| Crystal | Case | Functional | Remark | Result |
|---|---|---|---|---|
| the reaction CH3C(CH2)C(CH2)(CH3)O* → CH3C(CH2)(O)C(CH2)CH2* + H* on Ru(10-11) | - | optB88-vdW//rev-vdW-DF2 | not checked against measurements | reaction energy E_rxn, non-interacting separate adsorbates -0.37 eV |
| methylated amorphous SiO2 (a model of SiOCH), with 2.8 Si-CH3 and 1.4 OH per nm² | reaction O-H* + AlHMe2 → O-AlMe2* + H2 (AlHMe2 = hydridodimethylaluminium), 1.45 nm² cell | optB88-vdW//r2SCAN+rVV10 | not checked against measurements; one patch of a glass that a learned potential made; the slab may have a lower form | final-state energy with products adsorbed, relative to reactants at infinite separation -2.09 eV; reaction energy to the fully separated products, referenced to the separated reactants -2.01 eV; desorption energy of the gaseous by-product 0.07 eV |
| CH₂CH* + O* → CH₂C* + OH* step on the (110) surface of W | - | RPBE//rev-vdW-DF2 | not checked against measurements | reaction energy E_rxn, non-interacting separate adsorbates 1.08 eV |
| amorphous HfO₂ surface bearing 6.7 OH groups per nm² | reaction [C5H9O2]* + Hf(NMe2)4 → NMe2* + [C5H9O2]Hf(NMe2)3* (Hf(NMe2)4 = tetrakis(dimethylamido)hafnium) at a full inhibitor layer of pivalic acid (bound by tBuCOOH + OH* → C5H9O2* + H2O; 3.3 per nm²), less one molecule per cell,, supercell area of 1.19 nm² | ωB97M-V//r2SCAN+rVV10 | not checked against measurements; in the adsorbed product the ligand only bridges to the surface; one patch of a glass that a learned potential made | final-state energy with products adsorbed, relative to reactants at infinite separation -0.76 eV |
| CH₃CH(CH₃)CH₃* → CH₃CH(CH₂)CH₃* + H* step on the Al-terminated γ-TiAl(110) slab | - | optB88-vdW//rev-vdW-DF2 | not checked against measurements | reaction energy E_rxn, non-interacting separate adsorbates 0.22 eV |
| the reaction Co(tmeda)* → Co* + tmeda* on Al/Co-terminated CoAl(110) | tmeda: tetramethylethylenediamine | rev-vdW-DF2 | this method puts whole depositions too far uphill; the program warned about an electronic state | reaction energy E_rxn, non-interacting separate adsorbates 0.85 eV |
| mono-Cl-terminated Si(100)-(2×1) (one Cl bonded to each dimer atom) | etch step (*Ge)2(*SiCl)SiCl → the surface without it + SiCl2(g) (SiCl2 leaving, with its neighbour's Cl; Ge in place of two of the site's Si neighbours), cell area 1.18 nm² | rev-vdW-DF2//r2SCAN+rVV10 | r2SCAN+rVV10 missed its lab check on desorption; for the first to leave a perfect terrace | ΔE_rxn (to separated products) 4.40 eV; product desorption energy 0.53 eV |
| otherwise clean Si(001)-(2×1) with all first-layer atoms being Ge | reaction GeH3* → GeH2* + H* (decomposition of an adsorbed fragment; the group's H moves to a surface Ge atom that is three or more bonds from its site, and its Ge atom bonds to a surface Ge atom that is two bonds from its site) at the two atoms of one dimer (Ge-GeH3 and Ge-H), surface supercell of 2.36 nm² | RPBE//r2SCAN+rVV10 | not checked against measurements | reaction energy to the product, at the best site found -0.23 eV |
| the reaction SiH3SiH* → SiH3* + SiH* on Si-terminated tetragonal MoSi2(112) | - | r2SCAN+rVV10//rev-vdW-DF2 | not checked against measurements; the surface itself rearranges | reaction energy E_rxn, non-interacting separate adsorbates -0.37 eV |
| elementary step *EtCp + *O → *cyclo[C(CHCH₃)CHCHCHCH] + *OH over Ni(111) | - | RPBE//rev-vdW-DF2 | not checked against measurements | reaction energy E_rxn, non-interacting separate adsorbates 0.22 eV |
| SiClI₂* → SiClI* + I* on the Si-terminated C54-TiSi₂(111) surface | - | r2SCAN+rVV10//rev-vdW-DF2 | not checked against measurements | reaction energy E_rxn, non-interacting separate adsorbates -0.20 eV |
| reaction Mo(N(CH3)2)N* → Mo(N(CH3)2)* + N* on Mo/N-terminated β-Mo2N(001) | - | rev-vdW-DF2 | this method puts whole depositions too far uphill | reaction energy E_rxn, non-interacting separate adsorbates 0.46 eV |
| C₂H₅(ads) → CH₃(ads) + CH₂(ads) on Mo(111) | - | optB88-vdW//rev-vdW-DF2 | not checked against measurements | reaction energy E_rxn, non-interacting separate adsorbates -0.08 eV |
| hydroxylated α-Al₂O₃(0001) surface (15.3 bridging OH/nm²) | etch step *Al + *OH + HF(g) + NH3(g) → *Al-F + H2O(g) + NH3(g) (HF turning OH into H2O, with NH3 as the proton's relay), cell area 1.37 nm² | ωB97M-V//r2SCAN+rVV10 | not checked against measurements; a surface atom is also pulled from its site | energy of the separated products relative to the separated reactants 1.73 eV; energy of reaction from the isolated reactants to the adsorbed products, without desorption 0.09 eV |
| loss of one H atom from adsorbed CHOH to the Cu(111) surface, leaving COH* and H* | - | RPBE//rev-vdW-DF2 | not checked against measurements | reaction energy E_rxn, non-interacting separate adsorbates 0.18 eV |
| CH₃CH(CH₃)NCHCH₃(a) → CH₃CH(CH₃)NCCH₃(a) + H(a) on the Al-terminated (001) face of θ-CuAl₂ | - | optB88-vdW//rev-vdW-DF2 | not checked against measurements | reaction energy E_rxn, non-interacting separate adsorbates 0.70 eV |